| formula | symmetry | system | method | remark | result |
|---|---|---|---|---|---|
| VCr5 | Cmmm | (010) surface, 18.0 Å film | r²SCAN | - | mean distance to the nearest neighbour 2.434 Å; distance between the film's outermost nuclei 16.11 Å; shortest distance between two atoms 2.386 Å |
| CoCr₂Se₄ | C2/m | (001) surface plane, 5.4 Å film | GGA-PBEsol | doubtful: the cells may differ in a second way, such as a distortion that only some of them made, so their differences needn't come from the stated change | mean distance to the nearest neighbour 2.283 Å; shortest distance between two atoms 2.224 Å |
| Sc4AuGa3 | P4/mmm | (110) surface, 4.7 Å film | r²SCAN | - | mean distance to the nearest neighbour 2.821 Å; distance between the film's outermost nuclei 2.656 Å; shortest distance between two atoms 2.744 Å |
| ZrSn₃S₇Se | Pm | atomically thin sheet, 2 layers | HSE06+D3 | - | mean distance to the nearest neighbour 2.556 Å; height between the outermost atoms 9.246 Å; mean spacing of the layers 6.167 Å |
| Mn₂Fe₂Co | R3̄m | (101̄1) surface plane, 8.4 Å film | GGA-PBEsol | doubtful | mean distance to the nearest neighbour 2.370 Å; distance between the film's outermost nuclei 7.995 Å; shortest distance between two atoms 2.329 Å |
| InNiGe | F4̄3m | (110) surface plane, 10.4 Å film | r²SCAN | - | mean distance to the nearest neighbour 2.516 Å; distance between the film's outermost nuclei 8.697 Å; shortest distance between two atoms 2.428 Å |
| Ti₃Ru₄Al | I4/mmm | (100) surface plane, 6.4 Å film | r²SCAN | - | mean distance to the nearest neighbour 2.558 Å; distance between the film's outermost nuclei 4.350 Å; shortest distance between two atoms 2.534 Å |
| ZrNi2Sn | P63/mmc | (10-10) surface, 3.7 Å film | r²SCAN | - | mean distance to the nearest neighbour 2.414 Å; distance between the film's outermost nuclei 2.393 Å; shortest distance between two atoms 2.347 Å |